## Li15CuAl16O32 (P2)
DFT-HSE06 results
V/N: 10.5 Å^3/atom

## NiCu2Be2Ga (I4/mmm)
DFT-r2SCAN results
net magnetic moment μ: 0.00 μB per atom

## NiIr2O6 (P321), neutral O-site vacancy, O-rich
DFT-r2SCAN results
formation energy: 3.21 eV

## Mg5Zn3O8 (I4/mmm)
DFT-r2SCAN results
shear modulus of elasticity: 108 GPa
Young's modulus E: 270 GPa

## KWO3 (P6_3/mmc)
r2SCAN+rVV10 results
V/N: 12.8 Å^3/atom

## CaBe2As2 (Pnma)
r2SCAN+rVV10 results
crystallographic density D_x: 4.06 g/cm^3
ΔE vs. competing phases: 39 meV per atom
cohesion energy: 3.95 eV per atom

## LuPtP (P-6m2), (10-10)-oriented surface
DFT-r2SCAN results
surface energy σ: 1.63 J/m²

## Lu2TiO5 (Cmcm)
DFT-HSE06 results
theoretical VBM–CBM gap: 4.81 eV

## Bi2Ge3O9 (P6_3/m)
r2SCAN+rVV10 results
shear modulus of elasticity: 37 GPa
Young's modulus E: 91 GPa

## FeNiAs4 (P2/m)
DFT-r2SCAN results
shear modulus of elasticity: 85 GPa
Young's modulus E: 209 GPa

## V4Mo3Tc (I4/mmm), (104)-oriented surface
DFT-r2SCAN results
work function: 4.03 eV

## ZnIn2SiP4 (I-42m)
r2SCAN+rVV10 results
shear modulus of elasticity: 43 GPa
Young's modulus E: 109 GPa

## Mg32Pt17 (P-4m2)
DFT-r2SCAN results
V/N: 17.7 Å^3/atom

## TiNb2MoO10 (P2/m)
rev-vdW-DF2 results
net magnetic moment μ: 0.00 μB per atom

## FeTiO3 (P-1)
r2SCAN+U results
shear modulus of elasticity: 67 GPa
Young's modulus E: 178 GPa

## Mo3As (Pm-3n)
DFT-r2SCAN results
V/N: 15.0 Å^3/atom